[PBEsol0] hexagonal Ga₂S₃: calculated widest gap in the density of states around E_F = 3.504 eV, calculated electronic gap between occupied and empty levels = 3.504 eV [experiment: Ga2S3 (Cc): band gap = 3.4 eV]
[PET-OMat-S (machine-learned potential)] tetragonal K₂MnI₂Cl₄ in I4/mmm: highest Γ-point phonon frequency of the simulation cell = 331.0 cm^-1
[DFT (r2SCAN)] MgRh2NiN in P4/mmm, neutral Mg vacancy, 30-atom cell, from the pure elements: formation energy = 2.54 eV
[DFT (PBEsol)] hexagonal HfAgZn in P6̄2m: ΔE_f = -0.10 eV/atom
[DFT (r2SCAN)] (100)-oriented tetragonal SrLaSi₄ surface in I4̄m2, 4.4 Å film: average nearest-neighbor distance ⟨d_NN⟩ = 2.543 angstrom, slab thickness between the outermost nuclei = 3.126 angstrom, shortest nearest-neighbor distance = 2.297 angstrom
[DFT (r2SCAN)] tetragonal LaYMg₆ in P4/mmm: average DOS within approximately ±0.4 eV of the Fermi level = 0.442 states/eV per atom, Hill-averaged shear modulus G_H = 28.51 GPa, Hill Young's modulus E_H = 69.07 GPa, stiffness matrix element C11 = 88.07 GPa, stiffness matrix element C12 = 4.01 GPa, stiffness matrix element C13 = 28.60 GPa
[PET-OMat-S (machine-learned potential)] monoclinic LaY₃Si₄ in Cm: B_0 = 79 GPa
[DFT (PBEsol)] trigonal TiPdGe in P31m, Cr at the Ti position (Cr_Ti), 1 in 9: ΔE_sub = 2.03 eV
[TPSS] triclinic InAl₂As₃ in P1, neutral vacant As site (Va_As) (site 4 of 6), 24-atom cell, from the pure elements (remark: doubtful: it includes the strain energy of another functional's geometry): formation energy = 2.34 eV
[TM] (112̄0)-oriented rhombohedral Mg₂Cd₃STe₄ surface in R3m, 4.5 Å film: calculated band gap = 2.58 eV
[hybrid DFT (HSE06)] CoSb2-type IrN₂, Be at the Ir position (Be_Ir), 1 in 12: calculated electronic gap between occupied and empty levels = 0.000 eV
[HSE12] (110)-oriented monoclinic MoPAs surface in C2/m, 11.8 Å film: calculated band gap = 0.00 eV